Computed values

α-cristobalite SiO2 (101) with silanol number α_OH = 4.9 nm⁻² (single silanols), surface Si atom (bonded to 3 O, and to Ge of the adsorbate; 1.7 Å below the adsorbate-free surface's top heavy atom) beside reacted GeH2 (turned into GeH3O (with OH from the slab, on Si)), coverage 0.61 per nm² by r2SCAN on r2SCAN+rVV10 geometries (remark: other products may be lower) -> ground-state Bader charge of Si 2.57 e, Bader atomic charge q(Si) in the core-hole final state, hole charge counted 2.45 e
uncovered (111) face of CoSi2 with a terminal silicon–cobalt–silicon trilayer, surface Si atom (bonded to 3 Co and 3 Si, and to Cl of the adsorbate; 0.1 Å below the adsorbate-free surface's top heavy atom) beside reacted GeCl4 (split into Cl3Ge (on Co and Si) and Cl (on Co and Si)), coverage 0.91 per nm² by r2SCAN on r2SCAN+rVV10 geometries (remark: other products may be lower) -> ground-state Bader charge of Si 0.93 e, Bader atomic charge q(Si) in the core-hole final state, hole charge counted -0.01 e